With transition-state theory on r2SCAN+rVV10, we obtain for the etch step *HfF + HF(g) → *HfF-F + H (on 1 O), where F is shared with Hf (HF splitting its H-F bond; once the site has reacted with 1 HF) on clean surface of amorphous HfO2 (periodic surface cell, 1.19 nm² in area) (remark: not checked against measurements; one patch of a glass that a learned potential made) a common logarithm of the reaction frequency per free site in s⁻¹ at 600 °C, gas supplied at 1 Torr of 4.2, a log10 of the surface reaction rate constant in s⁻¹ at 25 °C, from the adsorbed state of 7.5, a log10 of the surface reaction rate constant in s⁻¹ at 250 °C, from the adsorbed state of 9.4 and a log10 of the surface reaction rate constant in s⁻¹ at 600 °C, from the adsorbed state of 10.4. Calculations on the reaction Ge2H6(g) → GeH3* + GeH3* (dissociative adsorption; GeH3 goes to the Ge atom and GeH3 to the P atom) at the two atoms of one dimer (bare Ge and bare P) on otherwise H-covered Ge(001) with a (2×1) reconstruction (slab model with a 2.56 nm² lateral cell) with transition-state theory on HSE06-D3(BJ)//r2SCAN+rVV10 with a ωB97M-V cluster correction (remark: r2SCAN+rVV10 missed its lab check on barriers) yield a log10 of the number of barrier crossings per second per free site from the gas at 1 Torr, 300 °C of -1.7, a log10 of the number of barrier crossings per second per free site from the gas at 1 Torr, 400 °C of -1.1, a log10 of the number of barrier crossings per second per free site from the gas at 1 Torr, 500 °C of -0.7, a log10 of the surface reaction rate constant in s⁻¹, starting from the adsorbed state, at 300 °C of 5.3, a log10 of the surface reaction rate constant in s⁻¹, starting from the adsorbed state, at 400 °C of 6.3 and a log10 of the surface reaction rate constant in s⁻¹, starting from the adsorbed state, at 500 °C of 7.1.